Computed values

Calculations on an In atom (bonded to 5 O; 3.54 Å from the defect) at an O vacancy (charge +2; the missing O was bonded to 2 In and 1 Zn; nearest metals In at 2.2 Å, Zn at 2.3 Å, In at 2.4 Å, Ga at 3.2 Å and In at 3.5 Å) in a-InGaZnO4 (low density, 4.75 g/cc) with r2SCAN (remark: such values missed their lab check, which had only other elements; a learned potential made the glass; includes a lasting rearrangement of the glass) yield a C_Q(¹¹⁵In) of 358 MHz and a quadrupole asymmetry parameter η of 0.38.
With transition-state theory on r²SCAN+rVV10, we obtain for one H2O molecule in amorphous-phase Ga2O3 (at one cell's bottleneck, centred 1.86 Å from the nearest atom of the undisturbed glass, closest contact H to O 1.37 Å) (remark: not checked against measurements; a learned potential made the glass; for the intact gas, which may also react with the glass; the gas reacts beyond the saddle; one of the path's saddles is unconfirmed, so the barrier may be too low; uncertain by an order of magnitude or more; a real film may be far more permeable) a log10 of that cell's dilute-gas permeability in mol/(m s Pa) at 25 °C of -53.4, a log10 of that cell's dilute-gas permeability in mol/(m s Pa) at 200 °C of -39.8 and a log10 of that cell's dilute-gas permeability in mol/(m s Pa) at 400 °C of -32.9.
With r²SCAN+rVV10, we obtain for a freestanding Hf0.5Zr0.5O2 membrane with (011) faces and 8 cation layers, derived from the polar oIII polymorph (Pca2_1) (polar axis c, Hf and Zr in alternate planes, 1×2 cell, with 1 × (F⁻ added on the positive face and O replaced by F on the negative face) per 75 Å² cell) (remark: not checked against measurements) a mean cation q_Bader (cation layer 7 from the +P face) of 2.66 e and a mean cation q_Bader (cation layer 8 from the +P face) of 2.62 e.
With r²SCAN on HSE06 geometries, we obtain for a substitutional Cu impurity at the Ti site (Cu_Ti) in anatase TiO2 (I4_1/amd) (charge -1, spin 1, about D2d symmetry, nucleus: Ti with 6 O at 1.87 to 1.98 Å, 3.74 Å from the atom with the most spin, mean of 4 alike) a Voronoi spin population of the atom of 0.019 electrons.
With rev-vdW-DF2, we obtain for MoO(NH3)(OH) adsorbed on Mo/N-terminated β-Mo2N(001) a net atoms-in-molecules (AIM) charge of the adsorbate of -0.53 e, an adsorbate-induced work function change, one adsorbate per 1.08 nm² of -1.22 eV and a largest harmonic frequency of the adsorbed species of 3614 1/cm.
Calculations on the sublimation 1/2 Os2(C5HF6N2)2(CO)6(s) → OsC8F6HN2O3(g) (C5HF6N2 has SMILES FC(F)(F)c1cc(C(F)(F)F)[n-]n1) (molecular crystal, space group P-421m, 2 formula units per primitive cell) with PBE0-D4//rev-vdW-DF2 (remark: the same calculation in rev-vdW-DF2 missed its lab check on differences between like compounds) yield an energy of sublimation in the static-lattice approximation of 315.1 kJ mol⁻¹ and a ΔH_sub(298 K) of 306.2 kJ mol⁻¹.
With scalar-relativistic CCSD(T), we obtain for the silicon–antimony neutral-atom pair in isolation (lowest electronic state found, head-on collision, by centre-of-mass energy) (remark: not checked against measurements) an internuclear separation at closest approach for E = 1000 eV of 0.554 angstrom.
With ωB97M-V//ωB97X-D3(BJ), we obtain for gaseous SiOI (name: iodooxosilicon) an iodine 5p content of the orbital containing the added electron in the relaxed negative ion of 47 %, a silicon 3s content of the orbital containing the added electron in the relaxed negative ion of 19 %, an oxygen 2p content of the orbital containing the added electron in the relaxed negative ion of 19 %, a silicon 3p content of the orbital containing the added electron in the relaxed negative ion of 12 % and an RMS radius of the excess-electron orbital in the relaxed anion of 2.2 angstrom.
Calculations on the reaction Al(C2H5)2(EtCp)* → Al(C2H5)2* + (EtCp)* on Al/Ir-terminated IrAl(110) with RPBE//rev-vdW-DF2 (remark: this method puts whole depositions too far uphill) yield a reaction energy E_rxn, non-interacting separate adsorbates of -0.19 eV.
Calculations on the neon–barium neutral-atom pair in isolation (lowest electronic state found, relative to the separate atoms) with scalar-relativistic CCSD(T) (remark: not checked against measurements) yield an interaction energy at a separation of 0.6 Å of 627.1 eV, an interaction energy at a separation of 0.7 Å of 388.1 eV, an interaction energy at a separation of 0.8 Å of 238.4 eV, an interaction energy at a separation of 0.9 Å of 147.4 eV, an interaction energy at a separation of 1 Å of 93.67 eV and an interaction energy at a separation of 1.1 Å of 61.67 eV.
Calculations on inward migration of C at the TaSi2(10-12) surface with Si termination (1.0 C atoms/nm², from its most stable site on the surface to that up to 2.15 Å deep) with rev-vdW-DF2 + harmonic transition-state theory (remark: not checked against measurements) yield a decimal logarithm of the rate constant k in reciprocal seconds at 200 °C of 2.1, a decimal logarithm of the rate constant k in reciprocal seconds at 300 °C of 4.0 and a decimal logarithm of the rate constant k in reciprocal seconds at 400 °C of 5.4.
Calculations on Ta(HF)NF4 adsorbed on N-terminated ε-TaN(10-11) with RPBE//rev-vdW-DF2 (remark: the same calculation in rev-vdW-DF2 missed its lab check; some starts fell apart, so it may be short-lived) yield a formation energy referenced to solid Ta and gas-phase HF, NH3 and H2 of -6.62 eV.
Calculations on an O atom (neighbours In at 2.11 Å (which has 4 O), In at 2.19 Å (6 O), In at 2.20 Å (5 O); 3.16 Å from the defect) at an O vacancy holding one H (charge -1; as H on metal; the missing O was bonded to 3 In; nearest metals In at 2.1 Å, In at 2.2 Å, In at 2.4 Å, Ga at 2.9 Å and In at 3.5 Å) in In-Ga-Zn oxide (amorphous, 10:1:1 metal atomic ratio) with LAK on r²SCAN geometries (remark: such values missed their lab check; a learned potential made the glass; it may ionize in a larger cell; metals trap two of the electrons, and in HSE06 such forms are almost never as stable as charge +1; includes a lasting rearrangement of the glass) yield a nuclear quadrupole coupling constant C_Q of ¹⁷O of 3.43 MHz and a quadrupole asymmetry parameter η of 0.21.
With HSE06 on r²SCAN geometries, we obtain for slip by 1/2[110] on the (001) plane in Si (Fd-3m) (between atomic planes 1.36 Å apart) (remark: not checked against measurements) an unstable stacking-fault energy, relaxed only along the normal of 3138 mJ/m².
Calculations on an O atom (bonded to 4 Zn; 3.02 Å from the defect) at an O vacancy (charge +2; the missing O was bonded to 4 Zn; nearest metals Zn at 2.4 Å, Zn at 2.5 Å, Zn at 2.5 Å, Zn at 2.6 Å and Zn at 2.8 Å) in amorphous In-Zn mixed oxide with a molar In-to-Zn ratio of 1:3 with LAK on r²SCAN geometries (remark: such values missed their lab check; a learned potential made the glass) yield a nuclear quadrupole coupling constant C_Q of ¹⁷O of 0.96 MHz.
Calculations on the (111) surface plane of Ni2Si (Pnma) (outer planes as cut: Si/Si/Ni2/Si at depths of 0.0/0.2/0.4/0.6 Å, axes: 5.0 × 3.7 × 7.0 Å) with optB88-vdW//rev-vdW-DF2 (remark: not checked against measurements) yield a specific surface energy (at mid-range chemical potentials) of 1.98 J/m2.